First-principles data

## YV2Ga4 in I4/mmm
r2SCAN meta-GGA results
nearest-neighbour Ga–Ga distance: 2.59 Å
nearest-neighbour V–V distance: 2.66 Å
minimum yttrium–gallium bond distance d_min: 2.85 Å

## Cs2ZrI4Cl2 in #12
r2SCAN+rVV10 results
minimum zirconium–chlorine bond distance d_min: 2.44 Å
minimum zirconium–iodine bond distance d_min: 2.88 Å
minimum cesium–chlorine bond distance d_min: 3.56 Å

## NaLiHfTe3 in #11
r2SCAN+rVV10 results
minimum lithium–tellurium bond distance d_min: 2.67 Å
minimum hafnium–tellurium bond distance d_min: 2.85 Å
minimum sodium–tellurium bond distance d_min: 3.23 Å

## Pb4Zr2Sb2O13 in #44
r2SCAN meta-GGA results
minimum antimony–oxygen bond distance d_min: 1.97 Å
minimum zirconium–oxygen bond distance d_min: 2.05 Å
minimum lead–oxygen bond distance d_min: 2.30 Å

## Na3MnCr3Se8 in #166
r2SCAN meta-GGA results
minimum manganese–selenium bond distance d_min: 2.53 Å
minimum chromium–selenium bond distance d_min: 2.55 Å
minimum sodium–selenium bond distance d_min: 2.96 Å

## YMgPtAg in F-43m
r2SCAN meta-GGA results
minimum magnesium–platinum bond distance d_min: 2.95 Å
minimum yttrium–silver bond distance d_min: 2.95 Å
minimum yttrium–platinum bond distance d_min: 2.95 Å

## MgThSe3 in #63
r2SCAN meta-GGA results
minimum magnesium–selenium bond distance d_min: 2.58 Å
minimum thorium–selenium bond distance d_min: 2.94 Å

## Cm6ReO12 in #148
r2SCAN meta-GGA results
minimum rhenium–oxygen bond distance d_min: 1.94 Å
minimum Cm–O interatomic distance: 2.27 Å

## CoMnFeO4 in #91
r2SCAN+U results
minimum manganese–oxygen bond distance d_min: 1.94 Å
minimum cobalt–oxygen bond distance d_min: 1.96 Å
minimum iron–oxygen bond distance d_min: 1.98 Å

## La5Au4Zn in P4/mmm
r2SCAN meta-GGA results
minimum lanthanum–gold bond distance d_min: 3.25 Å
minimum lanthanum–zinc bond distance d_min: 3.25 Å

## PbCm2Si2S8 in #9
r2SCAN meta-GGA results
minimum silicon–sulfur bond distance d_min: 2.11 Å
minimum Cm–S interatomic distance: 2.76 Å
minimum lead–sulfur bond distance d_min: 2.84 Å

## C6H8ClCuN2 in #15
r2SCAN+rVV10 results
minimum hydrogen–carbon bond distance d_min: 1.08 Å
minimum nitrogen–carbon bond distance d_min: 1.35 Å
minimum nitrogen–copper bond distance d_min: 1.93 Å
minimum copper–chlorine bond distance d_min: 2.36 Å

## CdTe in #176
r2SCAN+rVV10 results
minimum cadmium–tellurium bond distance d_min: 2.78 Å

## ScHf3Ga12 in #99
r2SCAN meta-GGA results
nearest-neighbour Ga–Ga distance: 2.78 Å
minimum hafnium–gallium bond distance d_min: 2.78 Å
minimum scandium–gallium bond distance d_min: 2.78 Å

## LaCeCu2Bi2Sb2 in P4mm
r2SCAN+rVV10 results
minimum copper–antimony bond distance d_min: 2.66 Å
nearest-neighbour Bi–Bi distance: 3.17 Å
minimum cerium–copper bond distance d_min: 3.23 Å
minimum lanthanum–copper bond distance d_min: 3.30 Å

## Zr3NiRh2Zn3 in #189
r2SCAN meta-GGA results
minimum nickel–zinc bond distance d_min: 2.45 Å
minimum rhodium–zinc bond distance d_min: 2.69 Å
minimum zirconium–rhodium bond distance d_min: 2.74 Å

## C12H11NO3S2 in #4
r2SCAN+rVV10 results
minimum carbon–hydrogen bond distance d_min: 1.08 Å
minimum carbon–oxygen bond distance d_min: 1.19 Å
nearest-neighbour C–C distance: 1.35 Å
minimum carbon–nitrogen bond distance d_min: 1.36 Å
minimum oxygen–nitrogen bond distance d_min: 1.37 Å
minimum carbon–sulfur bond distance d_min: 1.66 Å

## RbZnAuSe2 in #67
r2SCAN+rVV10 results
minimum gold–selenium bond distance d_min: 2.44 Å
minimum zinc–selenium bond distance d_min: 2.49 Å
minimum rubidium–selenium bond distance d_min: 3.60 Å

## NiPdPtCu in P4mm
r2SCAN meta-GGA results
minimum nickel–platinum bond distance d_min: 2.59 Å
minimum nickel–palladium bond distance d_min: 2.60 Å
minimum palladium–copper bond distance d_min: 2.63 Å

## CaAg2In2 in P4/nmm
r2SCAN meta-GGA results
minimum silver–indium bond distance d_min: 2.67 Å
minimum calcium–silver bond distance d_min: 3.42 Å

## RhZn in C2/m
r2SCAN meta-GGA results
minimum rhodium–zinc bond distance d_min: 2.58 Å

## Ca2LaRh9 in #166
r2SCAN meta-GGA results
nearest-neighbour Rh–Rh distance: 2.61 Å
minimum lanthanum–rhodium bond distance d_min: 3.05 Å
minimum calcium–rhodium bond distance d_min: 3.06 Å

## Cs2Li2ZrTe4 in #21
r2SCAN+rVV10 results
minimum zirconium–tellurium bond distance d_min: 2.74 Å
minimum lithium–tellurium bond distance d_min: 2.81 Å
minimum cesium–tellurium bond distance d_min: 3.97 Å

## Pt2NbGa in #194
r2SCAN meta-GGA results
minimum platinum–gallium bond distance d_min: 2.56 Å
minimum platinum–niobium bond distance d_min: 2.80 Å